Computed values

formula  system  functional  remark  slab deformation energy [eV]  E_def(adsorbate) [eV]  interaction energy of the deformed adsorbate and surface [eV]  Ec^nl contribution to E_ads [eV]  ZPE change on adsorption [eV]  maximum adsorbate vibrational wavenumber (harmonic approximation) [cm⁻¹]
ClF3 adsorbed on hydroxylated α-Al2O3(0001), with 15.3 bridging OH per nm²  coverage 0.73 per nm², intact  r²SCAN+rVV10  -  0.32  0.21  -1.74  -0.23  0.02  616
ClF₃ bound to hydroxylated monoclinic HfO₂(1̄11), areal OH densities: terminal 2.3/nm², bridging 2.3/nm²  coverage 0.76 per nm², intact  r²SCAN+rVV10  partly dissociated, with a bond stretched by over 18%; at best metastable, as a reacted form is lower in r2SCAN+rVV10  0.91  1.20  -4.22  -0.32  0.03  586
SiCl4 adsorbed on α-quartz SiO2(10-10) with 7.6 vicinal silanols per nm²  coverage 0.76 per nm², intact  r²SCAN+rVV10  -  0.01  0.00  -0.39  -0.25  0.01  613
Si(100)-(2×1) with one Cl on each dimer atom and adsorbed H₂O  coverage 0.85 per nm², intact  r²SCAN+rVV10  -  0.09  0.01  -0.49  -0.16  0.07  3741